First-principles data

With r2SCAN+rVV10, we obtain for Ca1 I3 Tl1 (Pnma, #62) a cell volume per atom of 38.7 A^3/atom. Calculations on B2 Mn1 Mo1 O6 (R-3, #148) with r2SCAN+U yield a crystal density of 4.47 g/cc. Calculations on Ba1 Ga1 Ge1 (P63/mmc, #194) with DFT-r2SCAN yield a cell volume per atom of 27.9 A^3/atom. With r2SCAN+U, we obtain for MnInOF3 (Amm2) a cell volume per atom of 13.5 A^3/atom. With DFT-r2SCAN, we obtain for Mn3 Mo3 O8 (R3m, #160) a cell volume per atom of 11.4 A^3/atom. With a learned potential, which relaxed it where DFT didn't, we obtain for Y3Sn (Pnma) a relaxed volume (MLIP only) of 30.47 A^3/atom, a ML-potential formation energy at its own relaxed geometry of -0.486 eV per atom and a MLIP E_hull (MLIP-relaxed structure) of 109 meV atom⁻¹. Calculations on C1 Cl1 N1 Se1 (Pnma, #62) with r2SCAN+D4 yield a crystal density of 2.62 g/cc and an energy relative to the most stable decomposition products of 484 meV atom⁻¹. Calculations on SrHgTl (P63mc) with DFT-r2SCAN yield a total magnetic moment per atom of 0.00 μB per atom.